1. magnesium silver boride (MgAg3B) (space group P63/mmc, hexagonal): LAK DOS within ~0.2 eV of EF 0.146 states/eV per atom
2. tantalum molybdenum nitride (Ta3MoN2) (space group P3m1, trigonal): WC (remark: doubtful: it includes the strain energy of another functional's geometry) formation enthalpy -0.75 eV per atom
3. HgAlSI (space group P3m1, trigonal): DFT-PBEsol unit-cell edge length a 3.724 Å, lattice parameter c 9.557 Å, mass density 5.590 g/cc, avg. NN distance rNN 2.707 Å, mean shortest distance from I to any other atom 2.457 Å
4. Rb2Au2Se3S (space group Amm2): M11 calculated Eg^dir 6.212 eV